CH3CH2I(ads) → CH3CHI(ads) + H(ads) on Rh(111) at a CO precoverage of 9.9 nm⁻² (lateral cell area: 1.01 nm²) was studied in harmonic transition-state theory on rev-vdW-DF2 (remark: this method missed its lab check on clean surfaces' barriers), where its log10 of the forward rate constant in s⁻¹ (200 °C) equals 0.1, its log10 of the forward rate constant in s⁻¹ (300 °C) equals 2.1, its log10 of the forward rate constant in s⁻¹ (400 °C) equals 3.6 and its log10 of the reaction probability per collision from the gas (300 °C, if the layer doesn't block it) equals -7.5.